Simulation summary

Compound & Symmetry & Case & Theory & Result \\
\hline
orthorhombic In$_3$Lu$_2$Ni$_3$Y & Amm2 & - & MACE-MPA-0 (machine-learned potential) & K$_0$ 84 GPa \\
rhombohedral B$_7$N$_5$P$_2$ & R3m & - & GGA-PBEsol & ΔH$_f$ -0.6 eV atom⁻¹ \\
YSc2GaN4 & Pm & neutral Y-on-Ga antisite, 32-atom cell, from the pure elements & MACE-MPA-0 (machine-learned potential) & defect formation enthalpy ΔH$_f$ -2.5 eV \\
orthorhombic AgCu$_7$ & Fmmm & gold incorporated on the copper sublattice (site 2 of 3), 1 in every 28 substituted & r²SCAN & substitution energy E$_{sub}$ -0.2 eV \\